Simulation summary

## monoclinic Zn3Cd3TeS3Se2 in Cm, v_Cd[0] (next to 1 S and 3 Se), simulation box of 36 atoms
HSE results
theoretical width of the largest electronic gap close to EF: 1.901 eV
theoretical HOMO-LUMO gap: 0.000 eV

## Ra2FeTaO6 in Fm-3m, N substituting for O, 1 in 24
HSE results
remark: not the ground state
theoretical width of the largest electronic gap close to EF: 1.858 eV
theoretical HOMO-LUMO gap: 1.858 eV
total spin moment ms of the cell: 19 μB
largest atomic spin magnetic moment: 4.223 μB

## Ga5AlP6 in P-4m2
HISS results
theoretical width of the largest electronic gap close to EF: 2.529 eV
theoretical HOMO-LUMO gap: 2.529 eV

## monoclinic Zn5CdS6 in Cm
N12-SX results
theoretical width of the largest electronic gap close to EF: 3.211 eV
theoretical HOMO-LUMO gap: 3.211 eV